Computed values

Er(Ti) in rutile (TiO2) was studied in DD-RSH-CAM, where its shortest Er–O bond length, q = +1 equals 2.13 angstrom, its displacement of Er from the lattice site in charge state +1 equals 0.41 angstrom, its shortest Er–O bond length, q = -1 equals 2.17 angstrom and its displacement of Er from the lattice site in charge state -1 equals 0.05 angstrom.
Er(Zn) in rhombohedral ZnInGaO4 (R3m, rhombohedral) was studied in HSE06, where its shortest Er–O bond length, q = +1 equals 2.12 angstrom and its displacement of Er from the lattice site in charge state +1 equals 0.02 angstrom.